DFT results

Crystal & Symmetry & Case & Method & Remark & Result \\
\hline
monoclinic HfO$_2$ & - & Lu-for-Hf substitution adjacent to a Nb-for-Hf substitution (LuHf–NbHf), charge +1, spin 1/2, about C1 symmetry, nucleus: Hf with 7 O at 2.06 to 2.18 Å, 2.16 Å from the atom with the most spin & PBEsol on HSE06 geometries & the isotropic part lacks core polarization & isotropic component of the ¹⁷⁷Hf hyperfine tensor -11.8 MHz; ¹⁷⁷Hf anisotropic hyperfine parameter b (A∥ = a + 2b) -0.31 MHz \\
zincblende SiC & - & Ca-for-C substitution (CaC), charge +3, 1 unpaired electron, Ca relaxed off the site & PBEsol (partly with r2SCAN force constants) + T-matrix & not checked against measurements; the defect's scattering is probably a little low; a charged defect's resonance can depend on the cell's size; leaves out scattering by the defect's spin or reorientation; from a small supercell, whose images affect the defect strongly & frequency of the lowest phonon-scattering resonance, sharp or broad, determined from scattering phase shifts 3.3 THz \\
CdTe & F$\bar{4}$3m, No. 216 & in compression along [111], other stresses relaxed & DFT (r2SCAN) & past the first instability in r2SCAN & energy increase ΔE over the unstrained state at 26% compressive strain 343.2 meV per atom; energy increase ΔE over the unstrained state at 28% compressive strain 393.6 meV per atom; energy increase ΔE over the unstrained state at 30% compressive strain 445.7 meV per atom \\
(110) face of InAs with no preadsorbed species & - & etch step CH3F(g) → CH3 (on 1 As) + F (on 1 In) (CH3F breaking its C-F bond), 1.57 nm² cell & r2SCAN+rVV10 & its k-points omit Γ, so the gap may be too wide & theoretical energy gap E$_g$ of the thin slab with its surface states prior to the reaction 1.68 eV; theoretical gap between the highest occupied and lowest unoccupied levels of the thin slab at the TS, including surface states 1.69 eV; theoretical gap between the highest occupied and lowest unoccupied levels of the thin slab with adsorbed products, including surface states 1.66 eV \\
wurtzite CdSe (P63mc) with I on 6.25% of the Se sites (1.1×10²¹ cm⁻³) & - & periodic array of neutral dopants, at the undoped r2SCAN+rVV10 lattice, no spin-orbit coupling & LAK on r2SCAN geometries & the same calculation in HSE06 missed its lab check & theoretical band gap change of the undoped host at the same electron concentration in a jellium background -0.008 eV; optical band gap widening (undoped host, same electron concentration, jellium background) 1.495 eV; optical effective mass m*$_{opt}$ of the dopant-free host with as many extra electrons and a uniform neutralizing background 0.472 m0; bare plasma frequency ω$_p$ of the dopant-free host with equally many electrons in jellium 1.79 eV \\
hydroxylated α-cristobalite SiO$_2$(101) (4.9 OH/nm², single silanols) & - & etch step (*NH)SiF2(CH3) + H2O(g) → *NH2 + SiF2(CH3)(OH)(g) (H2O breaking the last Si-N back bond), 1.63 nm² cell & HSE06-D3(BJ)//r2SCAN+rVV10 & - & vacuum-aligned lowest unoccupied level of the product slab, free of gaseous products -1.28 eV \\
V_O near the orthorhombic HfO$_2$(100)/amorphous SiO$_2$ interface & - & 1.8 Å into the orthorhombic HfO2 from interface 1, at a site bonded to 3 Hf & HISS & one site in one model; the same calculation in HSE06 missed its lab check & ε(0/-2) above the valence band of orthorhombic-phase HfO$_2$ 5.78 eV \\
the reaction Ru(CO)5* → Ru(CO)4* + CO* on Ru(0001) precovered with 7.5 CO per nm² & - & 1.59 nm² cell & harmonic transition-state theory on optB88-vdW//rev-vdW-DF2 & the same calculation in rev-vdW-DF2 missed its lab check on clean surfaces' barriers; a ligand is bound by another atom than usual; an adsorbed state may be short-lived; the saddle has no imaginary mode on a rigid slab; may be too fast, as any rise to the separated fragments isn't counted & log10 of the forward rate constant in s⁻¹ at 200 °C 10.3; log10 of the forward rate constant in s⁻¹ at 300 °C 11.0; log10 of the forward rate constant in s⁻¹ at 400 °C 11.4 \\